Computed values

hP12-WB2 [P63/mmc] / DFT (PBE) / mean density of states in a window of roughly ±0.4 eV centred on EF: 0.275 states/eV per atom